Computed values

Calculations on the reaction Cu(P(CH3)3)Cp(g) + 1/2 Al(C2H5)3(g) → Cu(s) + 1/2 Al(C2H5)2Cp(g) + 1/2 CpH(g) + P(CH3)3(g) + 1/2 C2H4(g) with ωB97M(2) with measured sublimation enthalpies (remark: the same calculation in ωB97M-V missed its lab check) yield a reaction enthalpy at 298 K of 0.51 eV.

With harmonic transition-state theory on r2SCAN+rVV10//rev-vdW-DF2, we obtain for the reaction Ti(CH3)2Cp2* → Ti(cyclo[CCHCHCHCH])(CH3)2(Cp)* + H* on Si-terminated C54-TiSi2(111) precovered with 8.8 Si per nm² (1.82 nm² cell) (remark: the same calculation in rev-vdW-DF2 missed its lab check on clean surfaces' barriers; a pose with a barely broken bond is lower; an adsorbed state may be short-lived; the search may have missed a lower arrangement of the layer; may be too fast, as any rise to the separated fragments isn't counted) a log10 of the rate constant of the forward reaction in s⁻¹ at 200 °C of 4.0, a log10 of the rate constant of the forward reaction in s⁻¹ at 300 °C of 5.4 and a log10 of the rate constant of the forward reaction in s⁻¹ at 400 °C of 6.4.

Calculations on CHOH* → HCO* + H* on Al/Cu-terminated θ-CuAl2(101) with optB88-vdW//rev-vdW-DF2 (remark: not checked against measurements; the surface itself rearranges) yield a reaction energy relative to isolated adsorbed species, without coadsorbate interactions of -0.61 eV.

Calculations on a Ti-for-Y substitution (Ti_Y) in cubic Y2O3 (on the Y site with 6 O neighbours at a mean 2.28 Å, net spin 0 μB at charge +1 and 1 μB at charge 0) with r2SCAN (remark: from an extrapolated curve; such barriers missed their lab check, and real ones can be far lower) yield a classical e⁻ capture barrier (CCD curve crossing, q_initial = +1) of 0.03 eV.